Calculated properties

compound	space group	system	theory	remark	result
Co1 Si1	P213, #198	silicon atoms randomly occupying cobalt lattice sites, concentration 24% on the cobalt sublattice, 12.0 per 100 sites overall, frozen ions, orientationally averaged	PBEsol + Kubo-Greenwood	not checked against measurements; the lattice partly rebuilt itself on relaxing; a cell changed shape, which a film might not allow; not fully relaxed	residual resistivity ρ0 252 micro-ohm cm; ratio of residual resistivity ρ0 to defect content 21 μΩ cm per % of sites
single W adatom on bare wurtzite ZnO(10-10)	-	prior to any reaction with the substrate	HSE06+D3(BJ)//r2SCAN+rVV10	the same calculation in r2SCAN+rVV10 missed its lab check; rests on an intact structure that is metastable against reacting with the surface	energy gain on adsorption of an isolated atom, E(slab) + E(free atom) − E(adatom/slab) 2.74 eV
Zr-doped InGaZnO4 (R3m, 25% of Ga sites substituted, 3.1×10²¹ cm⁻³)	-	crystal with separate Ga and Zn layers, neutral dopants in a periodic supercell, undoped r2SCAN lattice parameters, without SOC	TASK on r2SCAN geometries	not checked against measurements	doped-to-undoped band velocity ratio at the Fermi surface, corrected for supercell band folding 1.03; spectral weight of the unfolded band at the Fermi surface 89 %; Zr character of the band at the Fermi surface 2.1 %; host band weight on the substitution site before doping (at the Fermi surface) 4.8 %
CF2O adsorbed on Rh(111)	-	-	rev-vdW-DF2	this method missed its lab check on binding energies	Gibbs adsorption energy within the harmonic approximation at 200 °C and 10 Pa 0.70 eV; Gibbs adsorption energy within the harmonic approximation at 300 °C and 10 Pa 0.96 eV; Gibbs adsorption energy within the harmonic approximation at 400 °C and 10 Pa 1.22 eV
amorphous InGaZnO_x (In/Ga/Zn molar ratio 1/1/4)	-	metal with a share of the trapped electrons at interstitial H (charge -1; with two electrons trapped on metals)	LAK ΔSCF on r2SCAN geometries	not checked against measurements; a learned potential made the glass; most sites may ionize in a larger cell; some sites include a lasting rearrangement of the glass; most sites are probably less stable than at charge +1	Zn 2p ΔBE spread (1σ over the 9 selected sites that are Zn) 0.26 eV
clean Ru(0001) surface	-	C atom (bonded to H, 2 C and Ru, and to 3 Ru of the surface) of intact adsorbed Ru(EtCp)2, adsorbate coverage of 0.99 per nm²	PBEsol ΔSCF on r2SCAN+rVV10 geometries	its lab check passed, but had no case like this; at best metastable, as a reacted form is lower	C 1s XPS peak position on a Fermi-referenced binding-energy scale calibrated with one measured line 285.70 eV
monoclinic (P21/c) ZrO2 with Ce on 6.25% of the cation sites	-	clamped to the polar phase's (111) plane at +1% biaxial strain, in its own lowest orientation, one quasi-random Zr30Ce2O64 cell	DFT (r2SCAN)	not checked against measurements	orientationally averaged static dielectric constant, clamped cell 22.9; ε⊥ at constant strain (long axis ≈55°, twofold axis ≈55° to the film normal, normal within the obtuse monoclinic angle) 24.1; average high-frequency dielectric constant ε∞ 5.16; smallest principal static relative permittivity, strain-clamped 20.2; intermediate principal static κ at fixed strain 23.5; largest principal low-frequency dielectric constant, clamped (fixed strain) 24.8
H2O impurity (one molecule, intact or as two OH) in amorphous 3:2:1 In-Ga-Zn oxide	-	at a site beside a void where it rests at charge 0 as two hydroxyls, with O bonded to Ga at 1.92 Å, In at 2.19 Å, In at 2.40 Å, and O bonded to In at 2.07 Å, In at 2.13 Å	DFT (r2SCAN)	a learned potential made the glass; not checked against measurements, and a related check on crystals missed; one site in one model	E_2OH − E_molecule -0.64 eV
reactant complex for gas-phase abstraction from TaI5 by SiH3 to give TaI4 and SiH3I	-	calculated as a doublet	r2SCAN-D4//ωB97X-D3(BJ)	not checked against measurements; strong spin-orbit coupling is left out	enthalpy at 298 K with respect to the infinitely separated reactants -16.2 kJ mol⁻¹
the gas-phase reaction Ru(chd)(CO)2 + Si(NH2)(OSiH3)3 → RuH(NHSi(OSiH3)3)(chd)(CO)2	-	second reactant: a molecular model of an amino group on oxide; surface modeled: silicon oxynitride; chd: 1,3-cyclohexadiene	r2SCAN-D4//ωB97X-D3(BJ)	not checked against measurements	enthalpy of the singlet transition state relative to the separated reactants at 298 K 58.5 kJ mol⁻¹
interstitial hydrogen near the interface between amorphous HfO2 and the underlying amorphous InGaZn4O7	-	site in a-InGaZn4O7 at 6.4 Å from interface no. 2, bound to 1 O in the +1 state and to 1 Ga in the -1 state	hybrid DFT (HSE06)	one site in one model	total spin magnetization in charge state -1 0.00 μ_B; H–Ga bond length, the shortest bond of the H atom, in charge state -1 1.601 Å; IAO partial charge on H (charge state -1) -0.23 e
CHOH adsorbed on the Al-terminated RuAl(100) surface	-	-	rev-vdW-DF2	-	net Bader charge of the adsorbate -1.37 e; Δφ on adsorption at 1.07 nm² per adsorbate -0.12 eV; highest-frequency harmonic mode of the adsorbate 3595 cm-1
InGaZnO4 (amorphous, quench rate = 3 K/ps)	-	In atom (neighbours O at 2.12, 2.12, 2.16, 2.16, 2.18 and 2.57 Å; nearest metal Ga at 2.86 Å; 4.51 Å from the defect) at an O vacancy (charge +1; the missing O was bonded to 1 In, 1 Ga and 2 Zn; nearest metals Ga at 1.9 Å, Zn at 2.0 Å, Zn at 2.3 Å, In at 2.5 Å and Zn at 3.0 Å)	LAK on r2SCAN geometries	a learned potential made the glass; this form is never the stable one in HSE06	s contribution to the local spin moment in the PAW sphere 0.003 electrons; p-orbital spin population in the atom's PAW sphere 0.001 electrons; local d spin magnetization in the PAW sphere 0.000 electrons
β-Si3N4(0001) with surface group densities of 6.0 nm⁻² for NH2 and 6.0 nm⁻² for NH	-	etch step (*N)2(*NH)Zr(NH2) + HCl(g) → (*N)2(*NH)ZrCl + NH3(g) (HCl replacing NH2; Zr in place of the reacting Si atom; the site also has a dative bond to *NH), computational cell spanning 1.50 nm² in the surface plane	r2SCAN+rVV10	the saddle covers only a later part of the step; the saddle may be that of another motion	change Δp in the outward component of the cell's electric dipole moment from the starting surface to the activated complex -0.33 e Å
amorphous TiO2 with 4.1 OH per nm²	-	reaction C4H9S* + H* → BuSH at a full inhibitor layer of butanethiol (bound by BuSH + OH* → C4H9S* + H2O; 2.7 per nm²), 1.46 nm² cell	transition-state theory on r2SCAN+rVV10	this method missed its lab check on layers' densities and losses; one patch of a glass that a learned potential made; the reference surface relaxed to a lower form	kB T² d ln k_des/dT for the gaseous product at 250 °C 0.89 eV; log10 A (s⁻¹) for desorption of the gaseous product at 250 °C 17.6; 250 °C desorption rate constant of the gaseous product, as log10(k/s⁻¹) 9.0
reaction Sc(Me-amd)(Cp)* → Sc(Me-amd)* + (Cp)* on Al/Sc-terminated Al3Sc(111)	-	Me-amd: N,N'-dimethylacetamidinate	harmonic transition-state theory on optB88-vdW//rev-vdW-DF2	the same calculation in rev-vdW-DF2 missed its lab check on barriers; DFT didn't follow the whole path	log10 of the forward rate constant in s⁻¹ at 200 °C -2.6; log10 of the forward rate constant in s⁻¹ at 300 °C 0.2; log10 of the forward rate constant in s⁻¹ at 400 °C 2.1; log10 of the backward rate constant in site⁻¹ s⁻¹ at 300 °C and unit coverages 6.9